Calculated properties

r²SCAN+SOC gives Ta3C2 in R-3c a density of states within about 0.2 eV of the Fermi energy of 0.424 states/eV per atom.
LDA gives NiSn in P63/mmc (-0.75% uniaxial strain along [0001]) a density of states within about 0.2 eV of the Fermi energy of 0.495 states/eV per atom, an average Fermi velocity of 7.340 10⁵ m/s, a strain-induced change in total energy of 0.435 meV per atom and a uniaxial stress (tension positive) of -1.090 GPa.
PBEsol gives CoAg2SnSe4 in I-4 (remark: not the ground state) a density of states within about 0.2 eV of the Fermi energy of 0.386 states/eV per atom, a spin polarization near the Fermi level of -46.73 % and a maximum local spin moment of 1.946 μ_B.
r²SCAN+rVV10 predicts that Zr3Ti3Te4 in Amm2 (+2% uniaxial strain along [100]) (remark: doubtful) has a density of states within about 0.2 eV of the Fermi energy of 0.470 states/eV per atom.
optB86b-vdW gives Cu5InTe in P4/mmm a density of states within about 0.2 eV of the Fermi energy of 0.291 states/eV per atom.
MGGAC gives Ca2Rh3Ni in R-3m a density of states within about 0.2 eV of the Fermi energy of 0.748 states/eV per atom.
r²SCAN+rVV10 predicts that SnPb2CGe2 in I-4m2 (+5.4% shear strain between [001] and [110]) has a density of states within about 0.2 eV of the Fermi energy of 0.234 states/eV per atom, a strain-induced change in total energy of 8.485 meV per atom and a τ_shear of 1.929 GPa.
LAK gives TaAl in P213 (at the lattice parameters of TaSi) a density of states within about 0.2 eV of the Fermi energy of 0.673 states/eV per atom.
HSE06 predicts that Lu2Mn3Fe in R-3m has a density of states within about 0.2 eV of the Fermi energy of 0.716 states/eV per atom, a spin polarization near the Fermi level of -29.77 % and a maximum local spin moment of 4.246 μ_B.
PBEsol predicts that ScTa5 in P-62m has a density of states within about 0.2 eV of the Fermi energy of 1.267 states/eV per atom, a polarization-averaged intraband plasma energy of 3.546 eV, a ħω_p,ab of 3.246 eV, a bare c-axis plasma frequency ω_p,c of 4.081 eV, a ⟨ρλ⟩ (orientational average) of 11.77 10⁻¹⁶ Ω m² and a resistivity–mean free path product in the basal plane of 13.90 10⁻¹⁶ Ω m².
HISS+SOC gives MoPt2Ag in P4/mmm a density of states within about 0.2 eV of the Fermi energy of 0.403 states/eV per atom and an average Fermi velocity of 6.530 10⁵ m/s.
r²SCAN predicts that La2RuSe in P4/mmm has a density of states within about 0.2 eV of the Fermi energy of 0.445 states/eV per atom.
r²SCAN+SOC predicts that W8Hg in I4/mmm (+3.6% strain applied along the [001] axis) has a density of states within about 0.2 eV of the Fermi energy of 0.563 states/eV per atom, a strain-induced change in total energy of 19.09 meV per atom and a uniaxial stress (tension positive) of 9.982 GPa.
LDA predicts that CaPdCuGa2 in I-4m2 (remark: doubtful: it relaxed to a cell whose proportions differ from the given one's by over 8%) has a density of states within about 0.2 eV of the Fermi energy of 0.508 states/eV per atom.
OFR2 predicts that Nb2Mn3Si in R-3m has a density of states within about 0.2 eV of the Fermi energy of 0.843 states/eV per atom, a spin polarization near the Fermi level of 61.19 % and a maximum local spin moment of 1.246 μ_B.
PBEsol predicts that Ti5Cu3 in Im-3m has a density of states within about 0.2 eV of the Fermi energy of 1.646 states/eV per atom, a G_H of 24.42 GPa, a VRH-averaged elastic modulus E of 69.13 GPa, a C11 of 153.3 GPa, a C12 of 126.8 GPa and a C44 of 36.80 GPa.